Compound & Space group & Method & Result \\
\hline
MgInON & Pca2₁, #29 & Boltzmann equation in r2SCAN & share of the lattice thermal conductivity that is tunnelling between modes at 300 K by the Boltzmann equation in r2SCAN 0.51 %; ratio of the best direction's lattice thermal conductivity to the worst's at 300 K by the Boltzmann equation in r2SCAN 1.60; lattice thermal conductivity in its worst direction at 300 K by the Boltzmann equation in r2SCAN 21.45 W/(m K); mean width of the phonons, as a share of their frequency, at 300 K by the Boltzmann equation in r2SCAN 0.46 %; mean lattice thermal conductivity in r2SCAN at 300 K 26.7 W/(m K) \\
ZrOTe & P4/nmm, #129 & HSE06 & calculated least direct gap 1.46 eV \\
Mg₃TeSe₂ & Cc, #9 & r2SCAN+rVV10 & largest acousto-optic figure of merit for longitudinal sound 0.50 10⁻¹⁵ s³/kg; largest Brillouin figure n⁷p²/ρv 18.9 10⁻⁹ m² s/kg; change of the mean refractive index with pressure 2.04 10⁻³ per GPa; largest stress-optic coefficient 13.03 per TPa \\
LiAlSe₂ (lithium aluminum selenide) & I4̄2d, #122 & Boltzmann equation in the hybrid HSE06 & share of the lattice thermal conductivity that is tunnelling between modes at 300 K by the Boltzmann equation in HSE06 1.00 %; ratio of the best direction's lattice thermal conductivity to the worst's at 300 K by the Boltzmann equation in HSE06 1.32; lattice thermal conductivity in HSE06 at 300 K in the worst direction 10.97 W/(m K); mean width of the phonons, as a share of their frequency, at 300 K by the Boltzmann equation in HSE06 1.20 %; mean lattice thermal conductivity at 300 K by the Boltzmann equation in HSE06 12.14 W/(m K) \\
Cs2KTa(O2)4 & I-42m & Miller's rule for second-harmonic generation (r2SCAN's χ⁽²⁾, scaled to HSE06's gap) & phase-matched effective d at 1064 nm in the best direction 0.00 pm/V \\
cesium silver fluoride Cs₂Ag₂F₅ & P4/mmm, #123 & r2SCAN+rVV10 & shear modulus 19 GPa; Young's modulus 50 GPa \\
lutetium aluminum carbide LuAl₃C₃ & Pbca, #61 & r2SCAN+rVV10 & formation energy -0.5 eV/atom \\
Na₂Mg(CO₃)₂ & R3̄, #148 & HSE06 & formation energy -1.9 eV/atom \\